First-principles data

Compound & Space group & Case & lab value & Functional & Remark & Specific surface energy [J/m2] \\
\hline
(10$\bar{1}$0)-oriented TaSiC$_2$ surface & P6$_3$mc & 13.9-Å-thick slab & - & PBEsol & - & 1.72 \\
(100)-oriented PbGeSSe surface & Pmn2$_1$ & 6.1-Å-thick slab & - & LDA & doubtful: it includes the strain energy of another functional's geometry & 0.54 \\
Zn2SSe & R3m & (11-20) surface, 3.9 Å film & - & PBEsol & - & 0.37 \\
(110)-oriented D03 TaW$_3$ surface & - & 4.5-Å-thick slab & - & PET-OMat-S (machine-learned potential) & - & 2.90 \\
β-Si3N4 & P63/m & (0001) surface, 7.3 Å film & Si3N4 (phase not stated): mean surface energy 1.8 J/m² (powder, clean, not oxidised) & r2SCAN+D4 & doubtful: it includes the strain energy of another functional's geometry & 3.23 \\
(11$\bar{2}$0)-oriented Pb$_2$CGe surface & R3m & 8.2-Å-thick slab & - & PET-MAD-S 1.6 (machine-learned potential) & - & 0.12 \\
(001)-oriented cubic ScN surface & - & 9.0-Å-thick slab & - & WC & - & 1.35 \\
(11$\bar{2}$0)-oriented CaGa$_2$As$_2$ surface & R$\bar{3}$m & 4.0-Å-thick slab & - & PET-OMat-S (machine-learned potential) & - & 0.54 \\
(100)-oriented HfGeO$_4$ surface & Cmmm & 13.1-Å-thick slab & - & PBE & - & 0.79 \\
(110)-oriented tetragonal SrC$_2$ surface & - & 14.6-Å-thick slab & - & PBEsol & doubtful: it includes the strain energy of another functional's geometry & 0.40 \\
(100)-oriented NbRuAl$_2$ surface & I$\bar{4}$m2 & 3.9-Å-thick slab & - & PET-OMAD-S (machine-learned potential) & - & 1.73 \\
(010)-oriented ordered Sn$_{0.5}$Ge$_{0.5}$N surface & Ima2 & 3.9-Å-thick slab & - & PET-OMat-S (machine-learned potential) & - & 0.94 \\